Compound	Space group	System	Method	Remark	Result
ordered AgGaSe0.5S0.5Te	C2	-	r2SCAN+SOC	-	directionally averaged hole effective mass (harmonic mean) 0.232 m_0; formation energy referenced to the I212121 phases of AgGaSeTe and AgGaSTe -0.643 meV atom⁻¹
F3TlZn	Pm-3m	-	hybrid DFT (HSE06)	-	calculated band gap 5.08 eV
Ba6AlGaO10	I-42m	-	DFT (r2SCAN)	-	ΔHf -2.67 eV per atom
As3BiIn4	P-43m	-	DFT (r2SCAN)	-	longitudinal acoustic velocity (polycrystalline average) 3.725 km/s; S-wave velocity of the polycrystalline material 2.021 km/s; Debye temperature from elastic constants 214.1 K
NTiV	P4/nmm	-	SOGGA	-	DOS near EF (about ±0.2 eV) 0.466 states/eV per atom
Si2Y2Zn	Immm	-	HSE12s	without LO-TO splitting	highest Γ-point phonon frequency 378 cm⁻¹
AgTi3	Pm-3n	-3% biaxial strain in (001), no Poisson relaxation	hybrid DFT (HSE06)	without LO-TO splitting	highest Γ-point phonon frequency 328 cm⁻¹
BaFeRhP2	I-4m2	+1% uniaxial strain along [001]	hybrid DFT (HSE06)	-	lowest zone-centre optic mode frequency (negative when imaginary) 84.56 cm⁻¹
ordered Ba0.5Ca0.5O	Pmma	-	DFT (r2SCAN)	-	mass per unit volume 4.939 g/cm³; avg. NN distance rNN 2.602 Å; mean bond length at the Ba site for 6-fold coordination 2.604 Å; mean bond length at the Ca site for 6-fold coordination 2.604 Å
Lu2Ga2P2SbAs	P2	-	DFT (r2SCAN)	-	lowest zone-centre optic mode frequency (negative when imaginary) 34.05 cm⁻¹
Zr2TiAu	P4/mmm	-	optB86b-vdW	-	DOS near EF (about ±0.2 eV) 0.876 states/eV per atom; mean carrier speed at the Fermi energy 2.685 10⁵ m/s
ZnGa3Ge4	Imm2	-	v2-sregTM	-	DOS near EF (about ±0.2 eV) 0.390 states/eV per atom
NO3Y4	Pm-3m	-	DFT (PBEsol)	-	resistivity ρ at 300 K 16.0 μΩ cm
Ag3Te4V	P-43m	-	DFT (PBEsol)	-	directionally averaged hole effective mass (harmonic mean) 0.415 m_0; arithmetic mean of the Voigt and Reuss shear moduli 8.48 GPa; Hill-averaged Young's modulus 22.48 GPa; stiffness matrix element C11 38.22 GPa; stiffness matrix element C12 13.14 GPa
Li2S2ScSe2Tl	P1	-	DFT (PBEsol)	-	mean atomic volume 24.4 Å^3/atom
YInSTe	R3m	-	hybrid DFT (HSE06)	-	calculated direct gap Eg,dir 2.653 eV; directionally averaged hole effective mass (harmonic mean) 0.312 m_0; arithmetic mean of the Voigt and Reuss shear moduli 13.43 GPa; Hill-averaged Young's modulus 33.72 GPa; stiffness matrix element C11 60.92 GPa; stiffness matrix element C12 18.83 GPa